DFT results

| Formula | System | Method | Remark | Result |
|---|---|---|---|---|
| SiO$_2$(101) (α-cristobalite, single SiOH: 4.9 nm⁻²) | C atom (in CF2; bonded to 2 F, and to O and Si of the surface) of reacted CF2 (turned into CHF2O (with OH from the slab, on Si)), surface coverage 0.61 nm⁻² | PBEsol ΔSCF on r²SCAN+rVV10 geometries | its lab check passed, but had no case like this; other products may be lower | core-level C 1s binding energy (from the vacuum level of the adsorbate-free surface, calibrated to one measured line) 295.90 eV |
| Mo(110)-(2×1) with 0.5 ML of O in threefold hollow sites | C atom (bonded to H, C and S; one of 2 alike) of intact adsorbed thiophene, surface coverage 0.89 nm⁻² | r²SCAN ΔSCF on r²SCAN+rVV10 geometries | its lab check passed, but had no case like this | core-level C 1s binding energy (from the Fermi level, calibrated to one measured line) 284.49 eV |
| bare a-Al$_2$O$_3$ | C atom (in CH3; bonded to 3 H, and to Al of the surface) of reacted AlMe3 (split into C2H6Al (on Al and O) and CH3 (on Al)), surface coverage 0.90 nm⁻² | r²SCAN ΔSCF on r²SCAN+rVV10 geometries | its lab check passed, but had no case like this; one small patch, and a learned potential made the glass; other products may be lower | core-level C 1s binding energy (from the vacuum level of the adsorbate-free surface, calibrated to one measured line) 288.78 eV |
| pristine monoclinic ZrO$_2$(-111) | C atom (bonded to H, O and 2 C) of intact adsorbed iPrOH, surface coverage 0.75 nm⁻² | HSE06 ΔSCF on r²SCAN+rVV10 geometries | its lab check passed, but had no case like this | core-level C 1s binding energy (from the vacuum level of the adsorbate-free surface, calibrated to one measured line) 291.88 eV |
| F-terminated m-HfO$_2$(-111) (18.3 F nm⁻²) | C atom (bonded to 3 H and O) of intact adsorbed MeOH, surface coverage 0.76 nm⁻² | HSE06 ΔSCF on r²SCAN+rVV10 geometries | its lab check passed, but had no case like this; the surface is metastable, as it has a lower form; a bond of the surface opens | core-level C 1s binding energy (from the vacuum level of the adsorbate-free surface, calibrated to one measured line) 293.05 eV |
| bare Ir(111) | C atom (bonded to O and 2 C, and to Ir of the surface; C-O 1.41 Å, C-C 1.44 to 1.50 Å, C-surface Ir 2.17 Å) of intact adsorbed acetylacetone (enol), coverage 0.98 per nm² | r²SCAN ΔSCF on r²SCAN+rVV10 geometries | its lab check passed, but had no case like this | core-level C 1s binding energy (from the Fermi level, calibrated to one measured line) 285.77 eV |
| pristine Cu(111) | C atom (bonded to 2 H and 2 C) of intact adsorbed CpH, surface coverage 1.14 nm⁻² | PBEsol ΔSCF on r²SCAN+rVV10 geometries | its lab check passed, but had no case like this | core-level C 1s binding energy (from the Fermi level, calibrated to one measured line) 284.95 eV |
| pristine Ru(0001) | C atom (bonded to 3 H and Al, and to Ru of the surface; one of 2 alike) of intact adsorbed AlMe2(OiPr), surface coverage 0.99 nm⁻² | r²SCAN ΔSCF on r²SCAN+rVV10 geometries | its lab check passed, but had no case like this; at best metastable, as a reacted form is lower | core-level C 1s binding energy (from the Fermi level, calibrated to one measured line) 283.46 eV |
| (0001)-oriented β-Si$_3$N$_4$ with surface concentrations of 6.0 × 10¹⁴ NH$_2$/cm² and 6.0 × 10¹⁴ NH/cm² | C atom (in C10H14IrO4; bonded to H and 2 C; one of 2 alike) of the adsorbed product of the step N-H* + Ir(acac)3 → N-Ir(acac)2* + Hacac, surface coverage 0.67 nm⁻² | PBEsol ΔSCF on r²SCAN+rVV10 geometries | its lab check passed, but had no case like this; the product may have lower forms; less sure, as electrons probably drifted into a level that the hole pulls down | core-level C 1s binding energy (from the vacuum level of the adsorbate-free surface, calibrated to one measured line) 288.51 eV |
| hydroxylated MgO(111) (13.1 bridging OH/nm²) | C atom (bonded to 3 H and Al; one of 3 alike) of intact adsorbed AlMe3, surface coverage 1.09 nm⁻² | HSE06 ΔSCF on r²SCAN+rVV10 geometries | its lab check passed, but had no case like this | core-level C 1s binding energy (from the vacuum level of the adsorbate-free surface, calibrated to one measured line) 286.37 eV |
| gaseous 2,2,6,6-tetramethyl-3,5-heptanedione (enol) (Hthd) | C atom (bonded to 4 C; C-C 1.51 to 1.54 Å), isolated molecule | HSE06 ΔSCF on r²SCAN+rVV10 geometries | - | core-level C 1s binding energy (from the vacuum level, calibrated to one measured line) 291.06 eV; core-level C 1s binding-energy shift (relative to C bonded to 4 H in gaseous CH4) 0.22 eV |
| bare Si(100), with buckled dimers (p(2×2)) | C atom (bonded to 2 H, N and C; one of 2 alike) of intact adsorbed HNEt2, coverage 0.85 per nm² | r²SCAN ΔSCF on r²SCAN+rVV10 geometries | - | core-level C 1s binding energy (from the vacuum level of the adsorbate-free surface, calibrated to one measured line) 291.50 eV |
| a-InGaZnO$_4$ with OH coverage of 6.9 nm⁻² | C atom (in C6H17N2OZr; bonded to 2 H, N and C; one of 2 alike) of the adsorbed product of the step O-Zr(NEtMe)3* + H2O → O-Zr(NEtMe)2(OH)* + HNEtMe (earlier: Zr(NEtMe)4 binds at O-H and loses NEtMe as HNEtMe), surface coverage 0.86 nm⁻² | PBEsol ΔSCF on r²SCAN+rVV10 geometries | its lab check passed, but had no case like this; one small patch, and a learned potential made the glass; the surface is metastable, as it has a lower form; the product may have lower forms | core-level C 1s binding energy (from the vacuum level of the adsorbate-free surface, calibrated to one measured line) 290.51 eV |
| gaseous butylphosphonic acid (BuPO3H2) | C atom (bonded to 2 H, C and P), isolated molecule | r²SCAN ΔSCF on r²SCAN+rVV10 geometries | - | core-level C 1s binding energy (from the vacuum level, calibrated to one measured line) 290.85 eV; core-level C 1s binding-energy shift (relative to C bonded to 4 H in gaseous CH4) 0.01 eV; initial-state part of the C 1s shift (relative to C bonded to 4 H in gaseous CH4) 0.99 eV; final-state (screening) part of the C 1s shift (relative to C bonded to 4 H in gaseous CH4) -0.98 eV |
| hydroxylated anatase TiO2(001), with 4.7 terminal OH per nm² | C atom (in C9H21O6Ti; bonded to 3 H and C; one of 6 alike) of the adsorbed product of the step O-Ti(OiPr)3* + O3 → O-Ti(OiPr)2(OCMe2-OOOH)* (earlier: Ti(OiPr)4 binds at O-H and loses OiPr as iPrOH), coverage 0.78 per nm² | PBEsol ΔSCF on r²SCAN+rVV10 geometries | its lab check passed, but had no case like this; the real surface's full reconstruction is left out; the product may have lower forms | core-level C 1s binding energy (from the vacuum level of the adsorbate-free surface, calibrated to one measured line) 289.96 eV |
| pristine Co(0001) | C atom (in C6H6N; bonded to N and 2 C, and to Co of the surface) of the adsorbed product of the step aniline → NHPh* + H* (aniline dissociates at a bond to H), surface coverage 1.19 nm⁻² | PBEsol ΔSCF on r²SCAN+rVV10 geometries | its lab check passed, but had no case like this; the product may have lower forms | core-level C 1s binding energy (from the Fermi level, calibrated to one measured line) 285.38 eV |
| bare C54-TiSi2(001) | C atom (in C2H6N; bonded to 3 H and N; one of 2 alike) of reacted Ta(NMe2)5 (split into C8H24N4Ta (on Si and Ti) and C2H6N (on Ti)), coverage 0.64 per nm² | PBEsol ΔSCF on r²SCAN+rVV10 geometries | its lab check passed, but had no case like this; the thin slab distorts; the surface is metastable, as it has a lower form; other products may be lower | core-level C 1s binding energy (from the Fermi level, calibrated to one measured line) 285.44 eV |
| clean, distorted cubic TaN(100) surface | C atom (bonded to 3 H and Si; one of 3 alike) of intact adsorbed SiMe3Cl, surface coverage 0.65 nm⁻² | r²SCAN ΔSCF on r²SCAN+rVV10 geometries | its lab check passed, but had no case like this; the thin slab distorts; the surface is metastable, as it has a lower form; the slab is probably too thin, so it may be 0.4 eV off; at best metastable, as a reacted form is lower; a charge-transfer final state, so the main line may lie higher | core-level C 1s binding energy (from the Fermi level, calibrated to one measured line) 286.31 eV |
| clean TiN(100) surface | C atom (bonded to 2 H, C and Si) of intact adsorbed Si(nPr)Cl3, surface coverage 0.86 nm⁻² | RPBE ΔSCF on r²SCAN+rVV10 geometries | its lab check passed, but had no case like this; at best metastable, as a reacted form is lower; a bond of the surface opens; the hole is probably overscreened in this small cell | core-level C 1s binding energy (from the Fermi level, calibrated to one measured line) 285.06 eV |
| gaseous butanethiol (BuSH) | C atom (bonded to 2 H and 2 C; the lower in binding energy of 2 such), in the isolated-molecule limit | RPBE ΔSCF on r²SCAN+rVV10 geometries | - | core-level C 1s binding energy (from the vacuum level, calibrated to one measured line) 290.59 eV; core-level C 1s binding-energy shift (relative to C bonded to 4 H in gaseous CH4) -0.25 eV |
| pristine Rh(111) | C atom (bonded to O and Co; one of 2 alike) of intact adsorbed dicobalt hexacarbonyl tert-butylacetylene, surface coverage 1.01 nm⁻² | r²SCAN ΔSCF on r²SCAN+rVV10 geometries | its lab check passed, but had no case like this; at best metastable, as a reacted form is lower | core-level C 1s binding energy (from the Fermi level, calibrated to one measured line) 286.29 eV |
| gaseous benzotriazole | C atom (bonded to N and 2 C; C-N 1.36 Å, C-C 1.39 to 1.41 Å), isolated molecule | PBEsol ΔSCF on r²SCAN+rVV10 geometries | - | core-level C 1s binding energy (from the vacuum level, calibrated to one measured line) 291.87 eV; core-level C 1s binding-energy shift (relative to C bonded to 4 H in gaseous CH4) 1.03 eV |
| gaseous 4-methylamino-3-penten-2-one (Hacnac) | C atom (bonded to 3 H and C; C-C 1.51 Å), in the isolated-molecule limit | HSE06 ΔSCF on r²SCAN+rVV10 geometries | - | core-level C 1s binding energy (from the vacuum level, calibrated to one measured line) 290.25 eV; core-level C 1s binding-energy shift (relative to C bonded to 4 H in gaseous CH4) -0.59 eV |
| bare Si$_{0.5}$Ge$_{0.5}$(100) in the p(2×2) buckled-dimer reconstruction | C atom (in C4H10Al; bonded to 3 H and C; one of 2 alike) of reacted AlEt3 (split into C4H10Al (on Ge) and C2H5 (on Si)), surface coverage 0.82 nm⁻² | PBEsol ΔSCF on r²SCAN+rVV10 geometries | its lab check passed, but had no case like this; one random arrangement of the alloy; other products may be lower | core-level C 1s binding energy (from the vacuum level of the adsorbate-free surface, calibrated to one measured line) 289.34 eV |